Calculated properties

WC gives the (10-10) surface of rhombohedral Sr2NH [#166] (6.5 Å film) (remark: doubtful: it includes the strain energy of another functional's geometry) a surface formation energy of 1.0 J/m2.
HSE06 predicts that the (010) surface of monoclinic Cs2NH5 [#8] (10.9 Å film) has a surface formation energy of 0.1 J/m2.
r²SCAN+SOC gives neutral Sc on the Rh site (site 2 of 2) in tetragonal Rh4Sc5La [#123] (40-atom cell, from the pure elements) (remark: doubtful: it includes the strain energy of another functional's geometry) an E_f of 3.2 eV.
GW (G0W0@r²SCAN) gives monoclinic Ba2GeNAs [#11] a computed lowest direct bandgap of 0.793 eV.
r²SCAN+rVV10 gives trigonal Mn2CdBr6 [#162] a unit cell dimension a of 6.733 angstrom, a lattice parameter c of 6.259 angstrom, a ρ of 4.742 g/cm³, a ⟨dNN⟩ of 2.699 angstrom and an average interlayer distance d of 6.259 angstrom.
r²SCAN predicts that a thin film exposing the (010) face of Pt3CoFe2 (about 11 Å thick ({110} on the underlying tetragonal axes)) has a N(E) within ~0.2 eV of EF of 0.637 states/eV per atom, a DOS spin polarization near EF of -53.76 % and a max. atomic spin moment ms of 3.419 Bohr magnetons.
PET-OMat-S (machine-learned potential) predicts that P substituting for Se (site 2 of 4) in TaPt3Se8 [P-3m1] (1 in 24) (remark: doubtful: it includes the strain energy of another functional's geometry) has a substitutional energy of 0.6 eV.
r²SCAN predicts that Zn replacing Mg in tetragonal InMgCa [#139] (1 in 10) has a N(E) within ~0.4 eV of EF of 0.567 states/eV per atom.
r²SCAN+D3(BJ)-ATM predicts that the (100) surface of tetragonal TaSr2O4 [#139] (6.0 Å film) has a work function of 2.6 eV.
PBEsol predicts that cubic PtMoVTi [#216] has a volume per atom of 14 Å3/atom.
r²SCAN gives neutral Co on the Nb site in orthorhombic CoNbAs [#62] (24-atom cell) an avg. 1NN radial relaxation around the defect (+ outward, − inward) of -0.031 angstrom and a largest displacement of a host atom of 0.105 angstrom.
HSE03 gives the (100) surface of tetragonal SnAuCu [#139] (8.2 Å film) (remark: doubtful) a N(E) within ~0.2 eV of EF of 0.315 states/eV per atom.
HSE06 predicts that the (11-20) surface of Mg2HgZn2Se5 [R3m] (4.1 Å film) has a surface formation energy of 0.3 J/m2.
r²SCAN gives the (110) surface of CsAuC2 [P4/mmm] (16.7 Å film) a VBM depth below vacuum of 4.6 eV.
r²SCAN predicts that Fe replacing Sn in cubic SnCa6O8 [#225] (1 in 4) has a unit cell dimension a of 9.507 angstrom, an average distance from the dopant site to its 6 nearest neighbors of 1.962 angstrom and a lattice volume change on a per-atom basis of -1.299 %.
PBEsol gives the (110) surface of tetragonal MgCa4 [#114] (19.9 Å film) a work function of 2.7 eV.
r²SCAN+rVV10 gives Fe replacing Mo in orthorhombic AlMoW2 [#40] (1 in 8) a substitutional energy of 1.5 eV.
HSE03 predicts that A15 V3Pt [Pm-3n] has a bulk modulus K of 246 GPa.
HSE06 predicts that rhombohedral ScYO2 [#166] has a computed energy gap of 0.0 eV.
r²SCAN predicts that a neutral O interstitial in Sr2OsO6 [P-3] (27-atom cell, from the pure elements) has an E_f of 1.4 eV.
r²SCAN predicts that trigonal In3PAs2 [#164] has a volume per atom of 22 Å3/atom.
LDA predicts that a neutral Bi vacancy in cubic BiInTi6 [#200] (32-atom cell, from the pure elements) (remark: doubtful: it includes the strain energy of another functional's geometry) has an E_f of 4.2 eV.
PBEsol gives Ru substituting for Ir in LaIrO4 [P21/c] (1 in 4) (remark: doubtful) a substitutional energy of -0.9 eV.
r²SCAN-L predicts that C replacing S in Th3P4-type La3S4 (1 in 16) (remark: doubtful: the average over energy may be far from the value at the Fermi level itself, and can even change the other way) has a N(E) within ~0.4 eV of EF of 0.610 states/eV per atom.
PBEsol predicts that Mn2Ag2AlS6 [C2/m] has a unit cell dimension a of 5.818 angstrom, a b lattice parameter of 10.13 angstrom, a lattice parameter c of 7.541 angstrom, a ρ of 4.265 g/cm³, a ⟨dNN⟩ of 2.309 angstrom and a β (conventional cell) of 107.3 deg.
r²SCAN predicts that the (100) surface of monoclinic Cu3TlSe2 [#12] (13.8 Å film) has a surface formation energy of 0.5 J/m2.
HSEsol+SOC gives rhombohedral ZrTe2 [#166] a computed energy gap of 0.0 eV.
HSE06 gives B replacing Al in rock-salt AlN (1 in 16) (remark: doubtful: it includes the strain energy of another functional's geometry) a substitutional energy of 3.5 eV.
LDA gives the (010) surface of Ag3InSn2 [Cmcm] (4.3 Å film) (remark: doubtful: it includes the strain energy of another functional's geometry) a surface formation energy of 0.8 J/m2.
HSE06 gives monoclinic HfSc2SiO7 [#8] a unit cell dimension a of 6.523 angstrom, a b lattice parameter of 8.693 angstrom, a lattice parameter c of 5.174 angstrom and a β (conventional cell) of 102.0 deg.
rev-vdW-DF2 predicts that monoclinic In2Sb4S8ClF [#8] has a volume per atom of 24 Å3/atom.
HSE06 gives Se replacing Br (5-fold site) in monoclinic BeCsBr3 [#12] (1 in 24) a substitutional energy of 2.4 eV.